Simulation summary

wurtzite AlN containing 16.7 at.% indium relative to total cations, (0001) film at +2% biaxial strain, one quasi-random Al40In8N48 cell
functional: r²SCAN+rVV10
remark: not checked against measurements
static k value perpendicular to the c-axis at fixed strain: 8.82
κ$_{33}$ (static, fixed strain): 10.21

reaction 3 Ir(CH2CHCH2)(CO)3(g) + 5 SiH3CH3(g) → Ir3Si5(s) + 3 CH3CHCH2(g) + 5/2 C2H4(g) + 9 CO(g) + 17/2 H2(g)
functional: rev-vdW-DF2
remark: this method missed its lab check, putting depositions too far uphill
electronic energy of reaction: 3.01 eV
Δ$_{r}$G at 200 °C, p$_{i}$ = 1 bar for every gas: -6.93 eV
Δ$_{r}$G at 300 °C, p$_{i}$ = 1 bar for every gas: -8.78 eV
Δ$_{r}$G at 400 °C, p$_{i}$ = 1 bar for every gas: -10.63 eV

clean (0001) surface of ruthenium, reaction Ru(cymene)(chd) → Ru(cymene)* + chd* (Ru(cymene)(chd) = (1,3-cyclohexadiene)(p-cymene)ruthenium) at a full inhibitor layer of acetic acid (bound by AcOH → C2H3O2* + ½ H2; 7.6 per nm²), 1.57 nm² cell, gas at 10 Pa
functional: transition-state theory on optB88-vdW//r²SCAN+rVV10
remark: not checked against measurements; a surface atom is drawn up, over an unknown barrier; from a constrained structure, not a true saddle; the final products' energy is unknown; the inhibitors move aside, over an unknown barrier; with estimated vibrations
base-10 logarithm of the per-site net rate in s⁻¹ at 150 °C, assuming no competing reactions: -73.1
base-10 logarithm of the per-site net rate in s⁻¹ at 250 °C, assuming no competing reactions: -59.7
base-10 logarithm of the per-site net rate in s⁻¹ at 350 °C, assuming no competing reactions: -50.5

gas-phase electron-impact dissociative ionization Ir(NH$_{3}$) + e⁻ → Ir⁺ + NH$_{3}$ + 2e⁻
functional: CCSD(T)//ωB97X-D3(BJ)
remark: not checked against measurements; a ground state's spin is unsure
reaction threshold energy from thermochemistry at 0 K: 9.72 eV